| formula | space group | case | theory | remark | result |
|---|---|---|---|---|---|
| hexagonal Cu₂PH | P-6m2, #187 | under 6 GPa | DFT-r2SCAN | - | DOS near EF (about ±0.2 eV) 0.334 states/eV per atom; average band velocity magnitude at EF 6.842 10⁵ m/s |
| ordered Sn₀.₅Ge₀.₅Se | - | 2D form, uniaxially strained by +2% along a shortest lattice vector | DFT-PBE | without LO-TO splitting | ω_max(Γ) 220 cm^-1 |
| tetragonal RuNi | P4/mmm, #123 | - | DFT-PBE | without LO-TO splitting | ω_max(Γ) 228 cm^-1 |
| tetragonal Ga₂AlN₂Sb | I-4m2, #119 | - | DFT-PBE | - | ΔEf -0.36 eV per atom |
| orthorhombic ordered In₀.₅Ga₀.₅Se₀.₂₅Te₀.₇₅ | Pmm2, #25 | under 4.5 GPa | SCAN | - | DOS near EF (about ±0.2 eV) 0.365 states/eV per atom |
| tetragonal IrCo₂ | I4/mcm, #140 | - | PET-OMat-S (machine-learned potential) | - | ΔEf 0.37 eV per atom |
| Hf2ZrSiSe8 | Amm2 | - | vdW-DF-C09 | - | calculated band-gap energy 0.00 eV |
| tetragonal Ta₃Hf₂C₅ | I4/mmm, #139 | - | DFT-PBEsol | - | DOS near EF (about ±0.2 eV) 0.281 states/eV per atom |
| InAl5Sb6 | C222 | +1.2% uniaxial strain along [100] | PET-OMat-S (machine-learned potential) | - | atomic volume 31.3 Å³ per atom |
| Na2CoCrO4 | C2/c | - | PBE+U | - | ΔEf -1.91 eV per atom |
| La4FeCuO8 | Cmmm | -0.8% biaxial strain in the (010) plane | DFT-PBEsol | - | atomic volume 14.0 Å³ per atom |
| trigonal ordered AlSe₀.₇₅S₀.₂₅ | P3m1, #156 | under biaxial strain of +1.6% in the (0001) plane | PBE+D3 | - | calculated minimum direct band gap 1.771 eV |